Calculated properties

Crystal	Symmetry	System	Functional	Result
YCuOS	Pmm2, orthorhombic	(001)-plane biaxial strain: +2.4%	DFT (PBE)	strain-induced change in total energy 11.10 meV/atom; mean in-plane stress σ<sub>∥</sub> (positive = tensile) 4.361 GPa
RbAlSiO<sub>4</sub>	P6<sub>3</sub>, hexagonal	+3% [11-20] uniaxial strain, lateral dimensions fixed	DFT (PBE)	strain-induced change in total energy 4.041 meV/atom; σ (uniaxial, tension positive) 3.007 GPa